capacitor stack at 0 V (film: wurtzite Al0.67Sc0.33N (0001), both electrodes: Ru (0001)), 8 cation planes thick, ordered alloy with zigzag chains of the rarer cation, hcp Ru strained to fit the film, abrupt single-domain model, with 1/3 N added for each outermost cation at its top interface, polarized away from the top interface / PBEsol on r2SCAN+rVV10 geometries (remark: not checked against measurements; includes any change in the interface's reconstruction) / uncorrected N incorporation energy at the stoichiometric interface, referenced to N2 at 0 K 0.76 eV per N added